DFT results

r2SCAN+rVV10 gives Mg3VS4 (space group P63/mmc) a formation energy from the elements of -1.59 eV atom⁻¹.
r2SCAN meta-GGA gives La4ThPo5 (space group No. 87) a formation energy from the elements of -1.32 eV atom⁻¹.
r2SCAN+rVV10 predicts that PbBi2Te4 (space group No. 15) has a formation energy from the elements of -0.32 eV atom⁻¹. When PbBi2Te4 (R-3m) is measured, the formation enthalpy is -168.5 kJ/mol (298 K).
r2SCAN+U gives SmBiV2W2O12 (space group No. 4) a formation energy from the elements of -2.45 eV atom⁻¹.
r2SCAN+rVV10 predicts that Y2BiTe3 (space group No. 115) has a formation energy from the elements of -1.30 eV atom⁻¹.
r2SCAN meta-GGA gives Ca2AuP (space group Fm-3m) a formation energy from the elements of -1.04 eV atom⁻¹.
r2SCAN+rVV10 predicts that ordered Mg0.2Cd0.8Te (space group No. 119) has a formation energy from the elements of -0.62 eV atom⁻¹.
DFT (PBEsol) gives Nb2Ge (space group No. 129) a formation energy from the elements of -0.42 eV atom⁻¹.